Computed values

[r2SCAN+rVV10] Zr2P4O11F6 (C2/m): ρ = 3.18 g/cm³, E_hull (compound itself excluded from the hull) = 2 meV atom⁻¹, cohesive energy of the solid = 5.74 eV/atom
[DFT-r2SCAN] AlSi3N5 (P2_1/m): E_f = -1.29 eV/atom
[r2SCAN+U+rVV10] AgVNO5 (Cmmm): atomic volume = 15.3 Å3/atom
[DFT-r2SCAN] ScBe3P3 (P6_3/mmc): theoretical E_gap = 0.00 eV
[r2SCAN+rVV10] NdFeTe3 (P4/nmm) (remark: 4f moments left out): total magnetic moment per atom = 0.00 μB/atom
[DFT-r2SCAN] Ag2CuAsO4 (P1): E_f = -0.76 eV/atom
[DFT-r2SCAN] TiCr2GaC2 (P6_3/mmc): E_f = -0.44 eV/atom
[DFT-r2SCAN] ScRuSn2 (Pbam): E_f = -0.48 eV/atom